First-principles data

formula, case, theory, remark, oxygen-17 quadrupolar coupling C_Q [MHz], quadrupole asymmetry parameter η
low-density amorphous structure of InGaZnO₄ at 5.24 grams per cubic centimetre, "O atom (bonded to 2 In, 1 Ga and 1 Zn; to 2 In and 2 Zn without the defect; 2.02 Å from the defect) at an O vacancy holding one H (charge +1; as H on metal; the missing O was bonded to 2 In and 1 Ga; nearest metals In at 2.0 Å, Ga at 2.0 Å, In at 2.1 Å, Ga at 3.0 Å and In at 3.5 Å)", r2SCAN, such values missed their lab check; a learned potential made the glass, 2.66, 0.59